amorphous SiO2 with 4.1 OH per nm², reaction O-H* + Hf(NO3)4 → O-Hf(NO3)3* + HNO3 at a full inhibitor layer of acetic acid (bound by AcOH + OH* → C2H3O2* + H2O; 3.4 per nm²), less one molecule per cell,, 1.45 nm² cell, gas at 10 Pa
functional: transition-state theory on r2SCAN+rVV10
remark: not checked against measurements; one patch of a glass that a learned potential made; the slab has a lower form; with estimated vibrations
log10 of the site-normalized net reaction rate in s⁻¹ at 150 °C, with competing channels neglected: 1.2
log10 of the site-normalized net reaction rate in s⁻¹ at 250 °C, with competing channels neglected: 2.7
log10 of the site-normalized net reaction rate in s⁻¹ at 350 °C, with competing channels neglected: 2.1